Calculated properties

Calculations on the F_O–Si_Zr pair in baddeleyite (O2Zr) (charge 0, spin 1/2, on the O site with 4 Zr at a mean 2.21 Å, about C1 symmetry, nucleus: O with 1 Si at 1.68 Å and 2 Zr at 2.15 Å, 1.68 Å from the atom with the most spin) with DD-PBE0 on HSE06 geometries (remark: this charge is never the stable one) yield a Fermi contact hyperfine coupling a_iso of ¹⁷O of -27.9 MHz, a ¹⁷O dipolar hyperfine coupling T (A∥ = a_iso + 2T) of -7.95 MHz, an e²qQ/h for ¹⁷O of 2.34 MHz and a spin density integrated over the atom's Voronoi cell of 0.046 electrons.
Calculations on an ordered monolayer of the amine C18H39N (R-NH2 → RNH2*, R = octadecyl) on bare Ta(110) substrate with rev-vdW-DF2 (remark: not checked against measurements; a small difference, which magnifies errors) yield an energy change per molecule added on taking the packing density from 3.72 to 4.35 per nm² (negative if energy is released) of -1.3 eV and an energy change per molecule added on taking the packing density from 4.35 to 5.21 per nm² (negative if energy is released) of -2.5 eV.